Simulation summary

crystal; space group; theory; result
CaAg2Se2; P-3m1; revTPSS; formation energy -0.8 eV/atom
NbPd2Sn; Fm-3m; WC; "average DOS within approximately ±0.2 eV of the Fermi level 0.698 states/eV per atom; Fermi-surface average of vF 3.872 10⁵ m/s"
Sr2Pd; I4/mmm; MACE-MPA-0 (machine-learned potential); formation energy -0.4 eV/atom
Ca4PdZn; P4/mmm; LDA; cell volume per atom 27 Å³/atom